BaAgIn$_{5}$ (P4/mmm)
functional: r2SCAN
ε$_{2}$^inter(0.5 eV): 84
ε$_{2}$^inter(0.75 eV): 60
ε$_{2}$^inter(1 eV): 50
ε$_{2}$^inter(1.25 eV): 43
ε$_{2}$^inter(1.5 eV): 32
ε$_{2}$^inter(2 eV): 16

Ag$_{2}$PbNpCl$_{8}$ (P-1), 237Np Mössbauer spectroscopy
functional: r2SCAN
isomer shift (IS) at the Np site relative to NpAl$_{2}$: -3 mm/s

Cs$_{4}$PbGe$_{3}$Cl$_{12}$ (Im-3m)
functional: r2SCAN+rVV10 shifted to the HSE06 gap
absorption coefficient at 589 nm from direct transitions: 5.5 per μm
ideal solar cell efficiency for a 0.5 μm thick absorber with direct absorption only: 29.2 %

LaCuF$_{6}$ (R-3)
functional: r2SCAN
V/N: 14.4 Å3/atom

CsGdBeF$_{6}$ (P2$_{1}$/m)
functional: r2SCAN
V/N: 15.1 Å3/atom

YZrTaN3 (P21/m)
functional: r2SCAN
plasma frequency: 2.78 eV
root-mean-square Fermi velocity: 3.79 ×10⁵ m/s
product of electrical resistivity ρ and carrier mean free path λ: 24.9 ×10⁻¹⁶ Ω m²
minimum plasma frequency: 2.09 eV
largest intraband plasma frequency: 3.48 eV
ρλ product along the best axis: 16.4 ×10⁻¹⁶ Ω m²

Th6RuSn2 (P-62m)
functional: r2SCAN
ε$_{2}$^inter(0.5 eV): 146
ε$_{2}$^inter(0.75 eV): 91
ε$_{2}$^inter(1 eV): 62
ε$_{2}$^inter(1.25 eV): 43
ε$_{2}$^inter(1.5 eV): 36
ε$_{2}$^inter(2 eV): 21

Au$_{3}$NbSe$_{4}$ (P-43m)
functional: r2SCAN+rVV10
enthalpy of formation: -0.32 eV per atom

MoMnFe4 (F-43m)
functional: r2SCAN
CIELAB lightness L*: 82
a* coordinate in CIELAB color space: 1
CIELAB b*: 3
chroma (C*$_{ab}$): 3

Yb5Pt3 (P63/mcm)
functional: r2SCAN
shear modulus G: 31.8 GPa
elastic modulus (E): 82.6 GPa
negative ratio of transverse to axial strain: 0.30
calculated density: 12.8 g/cm^3
bulk modulus: 66.4 GPa
A^U: 0.19

SrAu$_{3}$Sn (I4mm)
functional: r2SCAN
hyperbolic window width: 0.00 eV
mean imaginary part of the interband dielectric function from 800 to 2500 nm: 35

Tl2CuAsO4 (P21)
functional: r2SCAN+SOC
spin-splitting energy ΔE (VB): 8 meV
k-linear spin-splitting coefficient of the valence band: 0.05 eV Å
energy separation of the spin-split conduction bands: 20 meV